DFT results

Formula & Symmetry & Case & lab value & Theory & Remark & Result \\
\hline
rock salt ZnO & Fm-3m & +1.6% biaxial strain in the (001) plane, other dimensions held & unstrained ZnO (wurtzite, P63mc): electron mass 0.275 m_e (6 K, cyclotron resonance) & PBE+D3(BJ) & - & electron effective mass m* 0.16 m_0 \\
rock salt KI & - & - & band gap 6.07 eV (NaCl structure) & PBE+SOC & - & calculated band gap E$_{g}$ 3.63 eV \\
Ga$_{8}$P$_{7}$Sb & Cm & - & - & PET-OMat-S (machine-learned potential) & - & K$_{0}$ 69 GPa \\
Nb$_{2}$HfN$_{3}$ & P4/mmm & at 1.5 GPa & - & DFT-PBEsol & - & density of states N(E) averaged over approximately E$_{F}$ ± 0.4 eV 0.433 states/eV per atom \\
Hg$_{2}$TeS & Ima2 & - & - & DFT-PBEsol & - & average volume per atom 24.5 Å³/atom \\
B2 RuTi & - & - & - & PET-MAD-S 1.6 (machine-learned potential) & - & K$_{0}$ 167 GPa \\
LaTaO4 & P-4m2 & - & - & DFT-PBEsol & doubtful & formation energy -2.98 eV per atom \\
TiHfSrBaO$_{6}$ & Cm & - & - & DFT-PBE & doubtful: the cell may not be fully relaxed & directional harmonic mean hole mass ⟨1/m$_{h}$*⟩⁻¹ 1.237 m_0 \\